Simulation summary

crystal, system, theory, remark, "height of the monolayer's topmost atom above that of the uncoated surface, excluding hydrogen atoms [angstrom]"
bare Cu(100), "ordered monolayer of the thiol C11H24OS (R-SH → RS* + ½ H2, R = 11-hydroxyundecyl), 4.51 molecules per nm², 2 per cell", rev-vdW-DF2, this kind of calculation missed its lab check; without the metal adatoms that real thiolates bind, 14.0
bare Au(111) surface, "ordered monolayer of the carboxylic acid C19H38O2 (R-COOH → RCOO* + ½ H2, R = octadecyl), 3.92 molecules per nm², 2 per cell", rev-vdW-DF2, this kind of calculation missed its lab check; without the herringbone reconstruction, 17.7
bare Mo(110) surface, "ordered monolayer of the carboxylic acid C13H23F3O2 (R-COOH → RCOO* + ½ H2, R = 12,12,12-trifluorododecyl), 4.77 molecules per nm², 1 per cell", rev-vdW-DF2, "this kind of calculation missed its lab check; a carboxylate has bent over, and binds through its carbon too", 15.9
clean (100) facet of TiN, "ordered monolayer of the thiol C10H5F17S (R-SH → RS* + ½ H2, R = 1H,1H,2H,2H-perfluorodecyl), 2.8 molecules per nm², 1 per cell", rev-vdW-DF2, this kind of calculation missed its lab check, 12.2